Q: What does derived from a search for surface states (r2SCAN) give for RaTi2O5 in Pnma?
A: The surface-to-bulk band gap ratio (semilocal DFT) is 99 %.

Q: What does r2SCAN meta-GGA give for TmIn3Al8P12 in P1 (remark: 4f moments left out)?
A: The total magnetic moment per atom is 0.0 μ_B/atom.

Q: What does r2SCAN+U give for triclinic CaFeP₂O₇ in P1̄, #2?
A: The bulk modulus B is 82 GPa.

Task: estimate the r2SCAN meta-GGA result for the (312) surface of tetragonal Nb₂B in I4/mcm, #140.
Answer: workfunction 3.8 eV